(11-20) Ti<sub>2</sub>FeCoSb<sub>2</sub> surface (R3m, no. 160), 6.2 Å thin film by PBEsol -> average nearest-neighbor distance 2.414 angstrom, separation of the film's two opposite outermost atomic planes 4.391 angstrom, minimum atomic pair distance r<sub>min</sub> 2.336 angstrom
V<sub>4</sub>ZnC<sub>2</sub>S (P-6m2, no. 187), neutral Zn antisite on the C site (Zn<sub>C</sub>), calculated in a cell of 32 atoms by LDA -> density of states within about 0.4 eV of the Fermi energy 0.644 states/eV per atom
(10-10) 2H-CuAlO<sub>2</sub> surface, 12.3 Å thin film by PBEsol+U -> E<sub>vac</sub> − E<sub>CBM</sub> 3.45 eV
TaMoSe<sub>4</sub>, atomically thin sheet by HSE06 -> computed largest eigenvalue gap in the neighborhood of the Fermi level 1.109 eV, computed E<sub>LUMO</sub> − E<sub>HOMO</sub> 0.580 eV